First-principles data

| compound | symmetry | system | method | mean width of the phonons, as a share of their frequency, at 600 K by the Boltzmann equation in r2SCAN [%] | share of the lattice thermal conductivity that is tunnelling between modes at 600 K by the Boltzmann equation in r2SCAN [%] |
|---|---|---|---|---|---|
| BeAl₂TiO₆ | #62 | temperature: 600 | Boltzmann equation in r²SCAN | 2.00 | 19.00 |
| Fe₈OsAl₆Si₉ | #2 | temperature: 600 | Boltzmann equation in r²SCAN | 1.81 | 20.58 |